DFT results

BaLaZn3 (space group Cmcm) by a learned potential, on slabs that it relaxed and DFT didn't -> area-weighted surface energy of the Wulff shape (MLIP-relaxed slabs, no DFT relaxation) 0.56 J/m2, relative area of the predominant {hkl} family on the equilibrium crystal shape (ECS), from MLIP-optimized slabs without DFT reoptimization 50 %, equilibrium morphology flatness from MLFF-optimised slabs without DFT re-optimisation 2.14, Wulff shape elongation (MLIP-relaxed slabs, no DFT relaxation) 1.17, Wulff shape sphericity (MLIP-relaxed slabs, no DFT relaxation) 0.82
Zn4Fe2O7 (space group P21/m) by a learned potential, on slabs that it relaxed and DFT didn't -> area-weighted surface energy of the Wulff shape (MLIP-relaxed slabs, no DFT relaxation) 0.39 J/m2, relative area of the predominant {hkl} family on the equilibrium crystal shape (ECS), from MLIP-optimized slabs without DFT reoptimization 27 %, equilibrium morphology flatness from MLFF-optimised slabs without DFT re-optimisation 1.04, Wulff shape elongation (MLIP-relaxed slabs, no DFT relaxation) 2.49, Wulff shape sphericity (MLIP-relaxed slabs, no DFT relaxation) 0.81
CoAuO$_{2}$ (space group No. 194), face: (0 0 1) by a learned potential, on slabs that it relaxed and DFT didn't -> area-weighted surface energy of the Wulff shape (MLIP-relaxed slabs, no DFT relaxation) 1.64 J/m2, relative area of the predominant {hkl} family on the equilibrium crystal shape (ECS), from MLIP-optimized slabs without DFT reoptimization 42 %, equilibrium morphology flatness from MLFF-optimised slabs without DFT re-optimisation 1, Wulff shape elongation (MLIP-relaxed slabs, no DFT relaxation) 1.23, Wulff shape sphericity (MLIP-relaxed slabs, no DFT relaxation) 0.91, relative area of the {001} form in the equilibrium morphology (slabs optimised with a machine-learning force field, not by DFT) 19 %
NaBa$_{3}$BiO$_{6}$ (space group No. 167) by a learned potential, on slabs that it relaxed and DFT didn't -> area-weighted surface energy of the Wulff shape (MLIP-relaxed slabs, no DFT relaxation) 1.00 J/m2, relative area of the predominant {hkl} family on the equilibrium crystal shape (ECS), from MLIP-optimized slabs without DFT reoptimization 43 %, equilibrium morphology flatness from MLFF-optimised slabs without DFT re-optimisation 1, Wulff shape elongation (MLIP-relaxed slabs, no DFT relaxation) 1.14, Wulff shape sphericity (MLIP-relaxed slabs, no DFT relaxation) 0.95
CsNaZnGeP$_{4}$ (space group No. 82), face: (0 0 1) by a learned potential, on slabs that it relaxed and DFT didn't -> area-weighted surface energy of the Wulff shape (MLIP-relaxed slabs, no DFT relaxation) 0.57 J/m2, relative area of the predominant {hkl} family on the equilibrium crystal shape (ECS), from MLIP-optimized slabs without DFT reoptimization 25 %, equilibrium morphology flatness from MLFF-optimised slabs without DFT re-optimisation 1, Wulff shape elongation (MLIP-relaxed slabs, no DFT relaxation) 1.35, Wulff shape sphericity (MLIP-relaxed slabs, no DFT relaxation) 0.95, relative area of the {001} form in the equilibrium morphology (slabs optimised with a machine-learning force field, not by DFT) 0.00 %
LaNb$_{3}$O$_{6}$ (space group No. 193) by a learned potential, on slabs that it relaxed and DFT didn't -> area-weighted surface energy of the Wulff shape (MLIP-relaxed slabs, no DFT relaxation) 1.99 J/m2, relative area of the predominant {hkl} family on the equilibrium crystal shape (ECS), from MLIP-optimized slabs without DFT reoptimization 23 %, equilibrium morphology flatness from MLFF-optimised slabs without DFT re-optimisation 1.06, Wulff shape elongation (MLIP-relaxed slabs, no DFT relaxation) 1, Wulff shape sphericity (MLIP-relaxed slabs, no DFT relaxation) 0.96
Gd3Bi5O12 (space group I-43m) by a learned potential, on slabs that it relaxed and DFT didn't -> area-weighted surface energy of the Wulff shape (MLIP-relaxed slabs, no DFT relaxation) 0.96 J/m2, relative area of the predominant {hkl} family on the equilibrium crystal shape (ECS), from MLIP-optimized slabs without DFT reoptimization 78 %, equilibrium morphology flatness from MLFF-optimised slabs without DFT re-optimisation 1, Wulff shape elongation (MLIP-relaxed slabs, no DFT relaxation) 1, Wulff shape sphericity (MLIP-relaxed slabs, no DFT relaxation) 0.98
RbSbO$_{3}$ (space group No. 148) by a learned potential, on slabs that it relaxed and DFT didn't -> area-weighted surface energy of the Wulff shape (MLIP-relaxed slabs, no DFT relaxation) 0.46 J/m2, relative area of the predominant {hkl} family on the equilibrium crystal shape (ECS), from MLIP-optimized slabs without DFT reoptimization 46 %, equilibrium morphology flatness from MLFF-optimised slabs without DFT re-optimisation 2.14, Wulff shape elongation (MLIP-relaxed slabs, no DFT relaxation) 1, Wulff shape sphericity (MLIP-relaxed slabs, no DFT relaxation) 0.84
Si4O7Te (space group P-62c) by a learned potential, on slabs that it relaxed and DFT didn't -> area-weighted surface energy of the Wulff shape (MLIP-relaxed slabs, no DFT relaxation) 0.92 J/m2, relative area of the predominant {hkl} family on the equilibrium crystal shape (ECS), from MLIP-optimized slabs without DFT reoptimization 75 %, equilibrium morphology flatness from MLFF-optimised slabs without DFT re-optimisation 1, Wulff shape elongation (MLIP-relaxed slabs, no DFT relaxation) 2.18, Wulff shape sphericity (MLIP-relaxed slabs, no DFT relaxation) 0.85
Sr3TiN3H (space group Cmcm) by a learned potential, on slabs that it relaxed and DFT didn't -> area-weighted surface energy of the Wulff shape (MLIP-relaxed slabs, no DFT relaxation) 0.42 J/m2, relative area of the predominant {hkl} family on the equilibrium crystal shape (ECS), from MLIP-optimized slabs without DFT reoptimization 82 %, equilibrium morphology flatness from MLFF-optimised slabs without DFT re-optimisation 1.2, Wulff shape elongation (MLIP-relaxed slabs, no DFT relaxation) 2.06, Wulff shape sphericity (MLIP-relaxed slabs, no DFT relaxation) 0.75
MgV$_{2}$O$_{6}$ (space group No. 61) by a learned potential, on slabs that it relaxed and DFT didn't -> area-weighted surface energy of the Wulff shape (MLIP-relaxed slabs, no DFT relaxation) 0.55 J/m2, relative area of the predominant {hkl} family on the equilibrium crystal shape (ECS), from MLIP-optimized slabs without DFT reoptimization 74 %, equilibrium morphology flatness from MLFF-optimised slabs without DFT re-optimisation 1.07, Wulff shape elongation (MLIP-relaxed slabs, no DFT relaxation) 1.97, Wulff shape sphericity (MLIP-relaxed slabs, no DFT relaxation) 0.79
CsBiHf$_{2}$S$_{6}$ (space group No. 62) by a learned potential, on slabs that it relaxed and DFT didn't -> area-weighted surface energy of the Wulff shape (MLIP-relaxed slabs, no DFT relaxation) 0.40 J/m2, relative area of the predominant {hkl} family on the equilibrium crystal shape (ECS), from MLIP-optimized slabs without DFT reoptimization 46 %, equilibrium morphology flatness from MLFF-optimised slabs without DFT re-optimisation 1.33, Wulff shape elongation (MLIP-relaxed slabs, no DFT relaxation) 1.67, Wulff shape sphericity (MLIP-relaxed slabs, no DFT relaxation) 0.84
Ca$_{2}$NdCd$_{2}$ (space group No. 127), face: (0 0 1) by a learned potential, on slabs that it relaxed and DFT didn't -> area-weighted surface energy of the Wulff shape (MLIP-relaxed slabs, no DFT relaxation) 0.81 J/m2, relative area of the predominant {hkl} family on the equilibrium crystal shape (ECS), from MLIP-optimized slabs without DFT reoptimization 22 %, equilibrium morphology flatness from MLFF-optimised slabs without DFT re-optimisation 1.05, Wulff shape elongation (MLIP-relaxed slabs, no DFT relaxation) 1, Wulff shape sphericity (MLIP-relaxed slabs, no DFT relaxation) 0.98, relative area of the {001} form in the equilibrium morphology (slabs optimised with a machine-learning force field, not by DFT) 7 %
AgNiO2 (space group Cm) by a learned potential, on slabs that it relaxed and DFT didn't -> area-weighted surface energy of the Wulff shape (MLIP-relaxed slabs, no DFT relaxation) 0.86 J/m2, relative area of the predominant {hkl} family on the equilibrium crystal shape (ECS), from MLIP-optimized slabs without DFT reoptimization 32 %, equilibrium morphology flatness from MLFF-optimised slabs without DFT re-optimisation 1.43, Wulff shape elongation (MLIP-relaxed slabs, no DFT relaxation) 1, Wulff shape sphericity (MLIP-relaxed slabs, no DFT relaxation) 0.86
GdScS$_{3}$ (space group No. 62) by a learned potential, on slabs that it relaxed and DFT didn't -> area-weighted surface energy of the Wulff shape (MLIP-relaxed slabs, no DFT relaxation) 0.80 J/m2, relative area of the predominant {hkl} family on the equilibrium crystal shape (ECS), from MLIP-optimized slabs without DFT reoptimization 32 %, equilibrium morphology flatness from MLFF-optimised slabs without DFT re-optimisation 1.72, Wulff shape elongation (MLIP-relaxed slabs, no DFT relaxation) 1.07, Wulff shape sphericity (MLIP-relaxed slabs, no DFT relaxation) 0.87
CdIn$_{2}$SnP$_{4}$ (space group No. 121) by a learned potential, on slabs that it relaxed and DFT didn't -> area-weighted surface energy of the Wulff shape (MLIP-relaxed slabs, no DFT relaxation) 0.90 J/m2, relative area of the predominant {hkl} family on the equilibrium crystal shape (ECS), from MLIP-optimized slabs without DFT reoptimization 39 %, equilibrium morphology flatness from MLFF-optimised slabs without DFT re-optimisation 1.02, Wulff shape elongation (MLIP-relaxed slabs, no DFT relaxation) 1, Wulff shape sphericity (MLIP-relaxed slabs, no DFT relaxation) 0.95
La$_{2}$GeTe (space group No. 131), face: (0 0 1) by a learned potential, on slabs that it relaxed and DFT didn't -> area-weighted surface energy of the Wulff shape (MLIP-relaxed slabs, no DFT relaxation) 0.70 J/m2, relative area of the predominant {hkl} family on the equilibrium crystal shape (ECS), from MLIP-optimized slabs without DFT reoptimization 54 %, equilibrium morphology flatness from MLFF-optimised slabs without DFT re-optimisation 1, Wulff shape elongation (MLIP-relaxed slabs, no DFT relaxation) 1.02, Wulff shape sphericity (MLIP-relaxed slabs, no DFT relaxation) 0.84, relative area of the {001} form in the equilibrium morphology (slabs optimised with a machine-learning force field, not by DFT) 34 %
Li$_{9}$Sr$_{2}$Cu$_{19}$ (space group No. 164) by a learned potential, on slabs that it relaxed and DFT didn't -> area-weighted surface energy of the Wulff shape (MLIP-relaxed slabs, no DFT relaxation) 0.61 J/m2, relative area of the predominant {hkl} family on the equilibrium crystal shape (ECS), from MLIP-optimized slabs without DFT reoptimization 58 %, equilibrium morphology flatness from MLFF-optimised slabs without DFT re-optimisation 2.67, Wulff shape elongation (MLIP-relaxed slabs, no DFT relaxation) 1, Wulff shape sphericity (MLIP-relaxed slabs, no DFT relaxation) 0.77
Li$_{4}$SrCu$_{3}$F$_{12}$ (space group No. 204) by a learned potential, on slabs that it relaxed and DFT didn't -> area-weighted surface energy of the Wulff shape (MLIP-relaxed slabs, no DFT relaxation) 0.68 J/m2, relative area of the predominant {hkl} family on the equilibrium crystal shape (ECS), from MLIP-optimized slabs without DFT reoptimization 92 %, equilibrium morphology flatness from MLFF-optimised slabs without DFT re-optimisation 1, Wulff shape elongation (MLIP-relaxed slabs, no DFT relaxation) 1, Wulff shape sphericity (MLIP-relaxed slabs, no DFT relaxation) 0.92
Ba$_{3}$TiO$_{5}$ (space group No. 140) by a learned potential, on slabs that it relaxed and DFT didn't -> area-weighted surface energy of the Wulff shape (MLIP-relaxed slabs, no DFT relaxation) 0.83 J/m2, relative area of the predominant {hkl} family on the equilibrium crystal shape (ECS), from MLIP-optimized slabs without DFT reoptimization 58 %, equilibrium morphology flatness from MLFF-optimised slabs without DFT re-optimisation 1, Wulff shape elongation (MLIP-relaxed slabs, no DFT relaxation) 1.15, Wulff shape sphericity (MLIP-relaxed slabs, no DFT relaxation) 0.92
RbInAsTe (space group No. 63) by a learned potential, on slabs that it relaxed and DFT didn't -> area-weighted surface energy of the Wulff shape (MLIP-relaxed slabs, no DFT relaxation) 0.34 J/m2, relative area of the predominant {hkl} family on the equilibrium crystal shape (ECS), from MLIP-optimized slabs without DFT reoptimization 28 %, equilibrium morphology flatness from MLFF-optimised slabs without DFT re-optimisation 1.14, Wulff shape elongation (MLIP-relaxed slabs, no DFT relaxation) 1.17, Wulff shape sphericity (MLIP-relaxed slabs, no DFT relaxation) 0.95
Pb$_{2}$Mn$_{3}$O$_{8}$ (space group No. 12) by a learned potential, on slabs that it relaxed and DFT didn't -> area-weighted surface energy of the Wulff shape (MLIP-relaxed slabs, no DFT relaxation) 0.52 J/m2, relative area of the predominant {hkl} family on the equilibrium crystal shape (ECS), from MLIP-optimized slabs without DFT reoptimization 60 %, equilibrium morphology flatness from MLFF-optimised slabs without DFT re-optimisation 3.45, Wulff shape elongation (MLIP-relaxed slabs, no DFT relaxation) 1.07, Wulff shape sphericity (MLIP-relaxed slabs, no DFT relaxation) 0.71
Li12SiCl16 (space group I-43m), face: (1 0 0) by a learned potential, on slabs that it relaxed and DFT didn't -> area-weighted surface energy of the Wulff shape (MLIP-relaxed slabs, no DFT relaxation) 0.14 J/m2, relative area of the predominant {hkl} family on the equilibrium crystal shape (ECS), from MLIP-optimized slabs without DFT reoptimization 97 %, equilibrium morphology flatness from MLFF-optimised slabs without DFT re-optimisation 1, Wulff shape elongation (MLIP-relaxed slabs, no DFT relaxation) 1, Wulff shape sphericity (MLIP-relaxed slabs, no DFT relaxation) 0.81, relative area of the {100} form in the equilibrium morphology (slabs optimised with a machine-learning force field, not by DFT) 97 %
příbramite (CuSbSe2) (space group Pnma) by a learned potential, on slabs that it relaxed and DFT didn't -> area-weighted surface energy of the Wulff shape (MLIP-relaxed slabs, no DFT relaxation) 0.43 J/m2, relative area of the predominant {hkl} family on the equilibrium crystal shape (ECS), from MLIP-optimized slabs without DFT reoptimization 30 %, equilibrium morphology flatness from MLFF-optimised slabs without DFT re-optimisation 1.18, Wulff shape elongation (MLIP-relaxed slabs, no DFT relaxation) 1.15, Wulff shape sphericity (MLIP-relaxed slabs, no DFT relaxation) 0.92
KNa3B32P36 (space group P-4m2) by a learned potential, on slabs that it relaxed and DFT didn't -> area-weighted surface energy of the Wulff shape (MLIP-relaxed slabs, no DFT relaxation) 1.01 J/m2, relative area of the predominant {hkl} family on the equilibrium crystal shape (ECS), from MLIP-optimized slabs without DFT reoptimization 66 %, equilibrium morphology flatness from MLFF-optimised slabs without DFT re-optimisation 3.68, Wulff shape elongation (MLIP-relaxed slabs, no DFT relaxation) 1, Wulff shape sphericity (MLIP-relaxed slabs, no DFT relaxation) 0.69
rutile GeO$_{2}$ (space group No. 136), face: (0 0 1) by a learned potential, on slabs that it relaxed and DFT didn't -> area-weighted surface energy of the Wulff shape (MLIP-relaxed slabs, no DFT relaxation) 1.63 J/m2, relative area of the predominant {hkl} family on the equilibrium crystal shape (ECS), from MLIP-optimized slabs without DFT reoptimization 25 %, equilibrium morphology flatness from MLFF-optimised slabs without DFT re-optimisation 1, Wulff shape elongation (MLIP-relaxed slabs, no DFT relaxation) 1.51, Wulff shape sphericity (MLIP-relaxed slabs, no DFT relaxation) 0.94, relative area of the {001} form in the equilibrium morphology (slabs optimised with a machine-learning force field, not by DFT) 0.00 %
BiO$_{2}$ (space group No. 83) by a learned potential, on slabs that it relaxed and DFT didn't -> area-weighted surface energy of the Wulff shape (MLIP-relaxed slabs, no DFT relaxation) 0.21 J/m2, relative area of the predominant {hkl} family on the equilibrium crystal shape (ECS), from MLIP-optimized slabs without DFT reoptimization 80 %, equilibrium morphology flatness from MLFF-optimised slabs without DFT re-optimisation 1, Wulff shape elongation (MLIP-relaxed slabs, no DFT relaxation) 2.65, Wulff shape sphericity (MLIP-relaxed slabs, no DFT relaxation) 0.76
Cs2Mg2PtTiSb2O12 (space group P-1) by a learned potential, on slabs that it relaxed and DFT didn't -> area-weighted surface energy of the Wulff shape (MLIP-relaxed slabs, no DFT relaxation) 0.79 J/m2, relative area of the predominant {hkl} family on the equilibrium crystal shape (ECS), from MLIP-optimized slabs without DFT reoptimization 22 %, equilibrium morphology flatness from MLFF-optimised slabs without DFT re-optimisation 1.04, Wulff shape elongation (MLIP-relaxed slabs, no DFT relaxation) 1.97, Wulff shape sphericity (MLIP-relaxed slabs, no DFT relaxation) 0.87
Sn4As3 (space group R-3m) by a learned potential, on slabs that it relaxed and DFT didn't -> area-weighted surface energy of the Wulff shape (MLIP-relaxed slabs, no DFT relaxation) 0.61 J/m2, relative area of the predominant {hkl} family on the equilibrium crystal shape (ECS), from MLIP-optimized slabs without DFT reoptimization 37 %, equilibrium morphology flatness from MLFF-optimised slabs without DFT re-optimisation 1.13, Wulff shape elongation (MLIP-relaxed slabs, no DFT relaxation) 1, Wulff shape sphericity (MLIP-relaxed slabs, no DFT relaxation) 0.95
La$_{3}$O (space group No. 167) by a learned potential, on slabs that it relaxed and DFT didn't -> area-weighted surface energy of the Wulff shape (MLIP-relaxed slabs, no DFT relaxation) 0.90 J/m2, relative area of the predominant {hkl} family on the equilibrium crystal shape (ECS), from MLIP-optimized slabs without DFT reoptimization 51 %, equilibrium morphology flatness from MLFF-optimised slabs without DFT re-optimisation 1, Wulff shape elongation (MLIP-relaxed slabs, no DFT relaxation) 1.12, Wulff shape sphericity (MLIP-relaxed slabs, no DFT relaxation) 0.96
Li$_{2}$Zr$_{5}$O$_{2}$ (space group No. 160) by a learned potential, on slabs that it relaxed and DFT didn't -> area-weighted surface energy of the Wulff shape (MLIP-relaxed slabs, no DFT relaxation) 0.57 J/m2, relative area of the predominant {hkl} family on the equilibrium crystal shape (ECS), from MLIP-optimized slabs without DFT reoptimization 78 %, equilibrium morphology flatness from MLFF-optimised slabs without DFT re-optimisation 6.24, Wulff shape elongation (MLIP-relaxed slabs, no DFT relaxation) 1, Wulff shape sphericity (MLIP-relaxed slabs, no DFT relaxation) 0.56
ordered W$_{0.5}$Mo$_{0.5}$O$_{3}$ (space group No. 174) by a learned potential, on slabs that it relaxed and DFT didn't -> area-weighted surface energy of the Wulff shape (MLIP-relaxed slabs, no DFT relaxation) 0.39 J/m2, relative area of the predominant {hkl} family on the equilibrium crystal shape (ECS), from MLIP-optimized slabs without DFT reoptimization 77 %, equilibrium morphology flatness from MLFF-optimised slabs without DFT re-optimisation 1, Wulff shape elongation (MLIP-relaxed slabs, no DFT relaxation) 2.55, Wulff shape sphericity (MLIP-relaxed slabs, no DFT relaxation) 0.83